Calculated properties

HSE06 (partly with r²SCAN force constants) + T-matrix and Boltzmann transport run on cubic AlSb (space group F-43m), Ga substituting for Al (GaAl), electrically neutral, 1x10^20 defects/cc (remark: the same calculation in r2SCAN missed its lab check) finished: κL reduction at 300 K = 28 %, excess thermal resistivity at 300 K = 5.7 m K/kW
optB88-vdW//rev-vdW-DF2 run on C2H5* → CH3CH* + H* on the Mo/N-terminated β-Mo2N(001) surface (remark: not checked against measurements) finished: energy change of the surface reaction, each species adsorbed on its own = 0.04 eV
DFT-HSE06 run on ferroelectric orthorhombic ZrO2, Re substituting for Zr (ReZr) finished: emission FWHM at 300 K for hole capture in charge state 0 = 0.73 eV
CCSD(T)//ωB97X-D3(BJ) run on gas-phase dissociative ionization e⁻ + PMe2 → PMe + CH3⁺ + 2 e⁻ (remark: not checked against measurements) finished: 0 K thermochemical limit for the reaction = 12.64 eV
rev-vdW-DF2 run on EtCp overlayer on the (111) face of iridium, surface cell area 1.61 nm² (remark: a forced packing, past saturation) finished: work function Φ at 4.3 nm⁻² = 3.72 eV, average net Bader charge on each adsorbate at 4.3 nm^-2 = -0.20 e
PBE0-D3(BJ)/SMD//B3LYP-D4 run on the aqueous oxidation of the Si-Si bond of Si(SiH3)F2-SiH3 (a cluster model of silicon) by Cl2, 3 further explicit waters, etchant at 1 mol/L, multistep oxidation (remark: this method missed its lab check) finished: Gibbs free energy of the reactant complex relative to the separated reactants at 25 °C = 30.2 kJ mol⁻¹, Gibbs energy of activation for TS1 measured from the separated reactants (Si-O formation and H transfer, 25 °C) = 64.8 kJ mol⁻¹, G_rel of the intermediate (adduct, 25 °C, separated reactants as reference) = 41.8 kJ mol⁻¹, TS2 free energy at 25 °C referenced to infinitely separated reactants (Si-Cl bond making, Si-Si and Cl-Cl bond breaking) = 59.2 kJ mol⁻¹, relative Gibbs energy of the post-reaction complex (25 °C, separated reactants as zero) = -381.8 kJ mol⁻¹
LAK on r²SCAN geometries run on amorphous In-Ga-Zn oxide (In:Ga:Zn = 10:1:1), O atom (bonded to 4 In; 2.87 Å from the defect) at interstitial H (charge +1; as a hydroxyl; nearest metals Zn at 2.2 Å, In at 2.6 Å, In at 2.7 Å, In at 2.8 Å and In at 2.9 Å) (remark: such values missed their lab check; a learned potential made the glass) finished: oxygen-17 quadrupolar coupling C_Q = 3.39 MHz
r²SCAN with a full core hole run on amorphous InZnO_x (In/Zn = 1/1), O atom (neighbours Zn at 1.96 Å (which has 4 O), Zn at 2.02 Å (4 O), In at 2.26 Å (5 O), In at 2.27 Å (6 O); 2.52 Å from the defect) at an O vacancy (charge +2; the missing O was bonded to 2 In and 1 Zn; nearest metals In at 2.1 Å, Zn at 2.2 Å, In at 2.3 Å, Zn at 2.9 Å and In at 2.9 Å), spectral broadening 1 eV, measured ZnO peak used as the energy calibration standard (remark: such values missed their lab check; a learned potential made the glass) finished: O K-edge XANES onset energy at σ = 0.25 Mb = 531.51 eV, intensity-weighted mean energy of the O K-edge absorption (528–548 eV) = 538.10 eV, O K-edge XAS peak position (1st of 3 peaks) = 534.2 eV, energy of the 2nd of 3 maxima in the oxygen K-edge X-ray absorption spectrum = 537.3 eV, O K-edge absorption peak energy (3rd of 3 peaks) = 545.2 eV
DFT-r2SCAN run on CuAl2 (space group I4/mcm), Cu-Al divacancy (remark: not checked against measurements) finished: migration volume along c = -3.8 Å3, Vineyard prefactor of the jump rate, c-axis hop = 330 THz, absolute value of the imaginary vibrational frequency at the transition state for the jump along the c axis = 1.6 THz
DFT-r2SCAN run on an O vacancy with added 2 H near the interface of amorphous Al2O3 on amorphous In3GaZn2O8, 2.6 Å into the amorphous In3GaZn2O8 from interface 1 (remark: one site in one model; the passivant doesn't stay bonded at the defect; the defect moves or rebonds away from this site; this method missed its lab check) finished: O–H interatomic distance, q = +4 = 1.039 angstrom, harmonic O-H stretch wavenumber, charge state +4 = 2279 cm^-1, anharmonic ν(O-H), q = +4 = 1641 cm^-1, harmonic O-D bond-stretching wavenumber, charge state q = +4 = 1659 cm^-1, anharmonic stretch wavenumber of the O-D bond, charge +4 = 1277 cm^-1
PBEsol + Boltzmann transport with a constant relaxation time run on tetragonal CdHf (space group P4/nmm), structure optimized with r2SCAN (remark: the same calculation in r2SCAN missed its lab check on Hall coefficients for a constant mean free path; a component's sign depends on the scattering that is assumed) finished: normal Hall coefficient at 295 K (low field along a, negative for n-type conduction) = 4.84 ×10⁻¹⁰ m³/C, ordinary Hall coefficient R0 in the low-field limit (T = 295 K, H ∥ c, negative for electrons) = 0.437 ×10⁻¹⁰ m³/C, orientation-averaged normal Hall coefficient at 295 K (low field, negative for n-type conduction) = 3.37 ×10⁻¹⁰ m³/C
rev-vdW-DF2 run on reaction Al(Me-amd)(CH3)* → Al(Me-amd)* + CH3* on Co(0001), Me-amd: N,N'-dimethylacetamidinate finished: Al-C bond length in the transition state (breaking bond) = 2.53 angstrom, TS imaginary mode frequency with a frozen slab (absolute value) = 127 cm^-1, net atomic Bader charges summed over the adsorbate in the transition state = 0.06 e, ZPE difference between transition state and initial state = -0.08 eV